{"formula": "amorphous Ga-Zn-O with Ga:Zn = 5:1", "case": "Ga atom (bonded to 6 O at 1.97 to 2.20 Å), quenched structure 3, no defects", "xc": "LAK on r2SCAN geometries", "remark": "such values missed their lab check; a learned potential made the glass", "⁷¹Ga C_Q [MHz]": -8.1}